Calculated properties

| crystal | symmetry | case | method | remark | result |
|---|---|---|---|---|---|
| a-InGaZnO$_{4}$ (cooling rate 270 K/ps) | - | O atom (bonded to 2 In, 1 Ga and 1 Zn; 2.96 Å from the defect) at interstitial H (charge -1; as H on metal; nearest metals Zn at 1.7 Å, In at 1.8 Å, Zn at 2.9 Å, Ga at 3.2 Å and In at 3.4 Å) | DFT (r2SCAN) | such values missed their lab check; a learned potential made the glass; usually not the lowest form at this charge; includes a lasting rearrangement of the glass | quadrupole coupling C_Q of ¹⁷O 1.35 MHz; field-gradient asymmetry η 0.51 |
| aqueous [MoO2(C2O4)(H2O)2] | - | distorted octahedral, singlet, ligand bound by 2 carboxyl O; ligand, in any protonation state: oxalate | ωB97M-V/SMD//B3LYP-D4 with no outer waters | - | intrinsic atomic orbital charge on Mo 1.89 e; intrinsic atomic orbital charge on the oxalate ligand -1.25 e; mean intrinsic atomic orbital charge per water ligand 0.20 e; mean intrinsic atomic orbital charge per oxo ligand -0.52 e; intrinsic atomic orbital charge on the most positive H 0.463 e |
| interstitial O at the coincidence interface of Si-terminated NiSi2(111) with Si-terminated 3C-SiC(111) | - | one solute atom per 1.13 nm², matched at 9:13 surface cells, rotated by 13.9°, SiC strained by 2.9% and 2.9% | RPBE | not checked against measurements; an idealized interface, with no sites tried inside the SiC | segregation energy from an interstitial site in bulk NiSi2 (negative if bound) (most stable site) -2.09 eV |
| bare W(110) surface relative to amorphous Ta$_{2}$O$_{5}$ with 4.7 OH nm⁻² | - | initial uptake of tetrakis(dimethylamido)hafnium after the inhibitor trimethoxy(propyl)silane (100 Pa; a layer with a one-molecule gap in each cell wherever it stays), precursor at 10 Pa | transition-state theory on optB88-vdW//r2SCAN+rVV10 (no better than guessing on published processes) | r2SCAN+rVV10 missed its lab check on sticking probabilities; first steps on ideal surfaces, not a film's selectivity; one patch of a glass that a learned potential made; the slab has a lower form; this approach missed its lab check on selectivity; uptake on Ta2O5 may be too high | log10 of the uptake rate on W(110) over that on Ta2O5 (150 °C) 0.0 |
| 2H-aluminum nitride | - | V$_{\mathrm{Al}}$–V$_{\mathrm{N}}$ pair, in its lowest form at each charge | hybrid DFT (HSE06) | not checked against measurements | transition level above the valence band top at a hydrostatic volume change of -1.5% (-1/-2) 2.438 eV; transition level above the valence band top at a hydrostatic volume change of +1.5% (-1/-2) 2.550 eV; transition level above the valence band top at -2% biaxial strain in the (001) plane (-1/-2) 2.605 eV; transition level above the valence band top at +2% biaxial strain in the (001) plane (-1/-2) 2.390 eV; transition level above the valence band top at -1% strain under uniaxial stress along [100] in the most favourable orientation (-1/-2) 2.501 eV; transition level above the valence band top at +1% strain under uniaxial stress along [100] in the most favourable orientation (-1/-2) 2.464 eV |
| O vacancy plus 2 extra H atoms near the interface between (001)-oriented bixbyite In$_{2}$O$_{3}$ and an amorphous Al$_{2}$O$_{3}$ overlayer | - | 1.9 Å into the amorphous Al2O3 from interface 1 | DFT (r2SCAN) | one site in one model; includes a wider rearrangement of the stack; a lower structure may be missing; the passivant doesn't stay bonded at the defect; not checked against measurements | passivation reaction energy (negative if exothermic) exchanging atoms with H2 molecules (Fermi level at mid-gap of bixbyite In2O3) -1.92 eV |
| wurtzite GaN | P63mc | interstitial N, charge +1, spin 1, about Cs symmetry, nucleus: Ga with 4 N at 1.92 to 1.95 Å, 4.56 Å from the atom with the most spin, mean of 2 alike | hybrid DFT (HSE06) | the isotropic part lacks core polarization | principal ⁶⁹Ga hyperfine value (smallest in size) 4.47 MHz; principal ⁶⁹Ga hyperfine value (middle in size) 4.66 MHz; principal ⁶⁹Ga hyperfine value (largest in size) 7.17 MHz |
| CH$_{3}$C(C)C(CH$_{3}$)CO + O → CH$_{2}$C(C)C(CH$_{3}$)CO + OH reaction with all species adsorbed on Ru(10$\bar{1}$5) | - | - | harmonic transition-state theory on RPBE//rev-vdW-DF2 | - | log10 of the forward rate constant in s⁻¹ (200 °C, per site at unit coverages) 0.6; log10 of the forward rate constant in s⁻¹ (300 °C, per site at unit coverages) 2.7; log10 of the forward rate constant in s⁻¹ (400 °C, per site at unit coverages) 4.2; log10 of the backward rate constant in s⁻¹ (300 °C, per site at unit coverages) 2.0 |
| interstitial H near SiO$_{2}$ on the (0001) and (000-1) faces of 4H-SiC | - | 0.3 Å into the amorphous SiO2 from interface 2, the C face, (000-1), of 4H-SiC against SiO2, bonded to 1 C + 1 Si at charge +1, bonded to 1 Si at charge -1 | HISS | one site in one model; the same calculation in HSE06 missed its lab check | transition level above valence band of 4H-SiC (+1/0) 1.84 eV |
| silicon carbide | P6$_{3}$mc, #186 | substitutional As on the C site at the (5,3) triple Shockley stacking fault on the (0001) plane, 4H polytype, Zhdanov numbers counted towards the Si face, charge +1, relative to its cubic site in the bulk on the polar fault's lower-energy side | HSE06 on r2SCAN geometries (VASP) | not checked against measurements; uncertain by about 0.01 eV from the potential step across the fault | site energy (0.9 Å from the fault's middle towards the cation face, in cubic stacking) 0.240 eV; site energy (1.6 Å from the fault's middle towards the anion face, in cubic stacking) 0.174 eV; site energy (4.1 Å from the fault's middle towards the anion face, in cubic stacking) 0.108 eV |
| the reaction HCl* → Cl* + H* on Mo(321) | - | - | harmonic transition-state theory on RPBE//rev-vdW-DF2 | no saddle, as the path falls straight to the products | log10 of the forward rate constant in s⁻¹ (200 °C) 12.7; log10 of the forward rate constant in s⁻¹ (300 °C) 12.7; log10 of the forward rate constant in s⁻¹ (400 °C) 12.7; log10 of the backward rate constant in s⁻¹ (300 °C, per site at unit coverages) -11.0; log10 of the reaction probability per collision from the gas (300 °C) -2.4 |
| the gas-phase dissociative ionization e⁻ + PbF4 → PbF3 + F⁺ + 2 e⁻ | - | - | CCSD(T)//ωB97X-D3(BJ) | not checked against measurements | thermochemical threshold energy at 0 K 20.53 eV |
| Ge(100)-(2×1) with one Cl on each dimer atom and adsorbed PH$_{3}$ | - | coverage 0.78 per nm², intact | r2SCAN+rVV10 | - | net Bader charge on the adsorbate 0.01 e; vacuum level shift on adsorption -0.01 eV |
| antipolar Pbca-HfO$_{2}$ with 9.38% of the host cations replaced by silicon | - | stress-free, one quasi-random Hf29Si3O64 cell | r2SCAN+rVV10 | not checked against measurements | shortest edge of the pseudocubic cell 4.965 Å; middle edge of the pseudocubic cell 5.040 Å; longest edge of the pseudocubic cell 5.171 Å |
| magnesium- and molybdenum-codoped wurtzite AlN, with 12.5% and 4.17% of cation sites occupied, respectively | - | stress-free, one quasi-random Al40Mg6Mo2N48 cell, uniform polarization reversal through the layered hexagonal structure | r2SCAN+rVV10 | - | volume per cation site (at the transition state) 20.37 Å³; c/a ratio (at the transition state) 1.311; calculated band gap (at the transition state) 0.68 eV |
| pristine Co(0001) | - | Mo atom (in Cl3MoO; bonded to O and 3 Cl, and to Co of the surface) of the adsorbed product of the step MoOCl4 → MoOCl3* + Cl*, coverage 1.19 per nm² | r2SCAN ΔSCF on r2SCAN+rVV10 geometries | not checked against measurements; the product may have lower forms; about the mean of a spin-split line; less sure for a transition metal in a compound | core-level Mo 3d5/2 binding-energy shift (relative to Mo bonded to O and 4 Cl in gaseous MoOCl4, after adding the adsorbate-free surface's work function) -6.52 eV; initial-state part of the Mo 3d5/2 shift (relative to Mo bonded to O and 4 Cl in gaseous MoOCl4, after adding the adsorbate-free surface's work function) -3.17 eV; final-state (screening) part of the Mo 3d5/2 shift (relative to Mo bonded to O and 4 Cl in gaseous MoOCl4, after adding the adsorbate-free surface's work function) -3.35 eV |